Calculated properties

| Compound | Symmetry | System | Functional | Result | measured |
|---|---|---|---|---|---|
| monoclinic Ti₂NbC₂ | #15 | - | DFT (r2SCAN) | electronic density of states near the Fermi level (within about 0.2 eV) 0.470 states/eV per atom | - |
| orthorhombic PdSbAs | #31 | (001) in-plane biaxial strain of +1.6%, no out-of-plane cell relaxation | r2SCAN-L | electronic density of states near the Fermi level (within about 0.2 eV) 0.416 states/eV per atom; energy relative to the unstrained structure 7.146 meV/atom; mean in-plane stress (negative in compression) 3.209 GPa | - |
| Heusler Co2MnGa | Fm-3m | +4.5% uniaxial strain along [111] | LAK | electronic density of states near the Fermi level (within about 0.2 eV) 0.945 states/eV per atom; average v_F 2.797 10⁵ m/s; near-E_F spin polarization -54.32 %; maximum site-projected spin moment 3.227 Bohr magnetons | unstrained Co2MnGa (L21, Fm-3m): ordered moment 3 μB (for Mn) |
| hexagonal MnAu₅ | #189 | shear strain of +2.25% between the [0001] and [1-100] directions | DFT (PBEsol) | electronic density of states near the Fermi level (within about 0.2 eV) 0.434 states/eV per atom; near-E_F spin polarization -30.87 %; maximum site-projected spin moment 4.086 Bohr magnetons; energy relative to the unstrained structure 0.995 meV/atom; τ 0.807 GPa | - |